Calculations on YBiSe3 [Pnma] with HSE06+D3 yield a formation energy of -1.28 eV/atom.
With r2SCAN+rVV10, we obtain for Ca2Zn5Ge [P21/m] a formation energy of -0.34 eV/atom.